compound & system & theory & remark & Arrhenius activation energy of molecular desorption (250 °C) [eV] & log10 of the rate constant of molecular desorption in s⁻¹ (150 °C) & log10 of the rate constant of molecular desorption in s⁻¹ (250 °C) & log10 of the rate constant of molecular desorption in s⁻¹ (350 °C) & log10 of the rate constant of molecular desorption in s⁻¹ (450 °C) \\
\hline
SiOCH, modeled as methylated amorphous SiO₂ with 2.8 Si-CH₃ and 1.4 OH per nm² & 1-hexene adsorbed, in-plane cell area 1.45 nm² & transition-state theory on optB88-vdW//r2SCAN+rVV10 & not checked against measurements; one patch of a glass that a learned potential made; the slab may have a lower form & 0.75 & 8.1 & 9.9 & 11.0 & 11.8 \\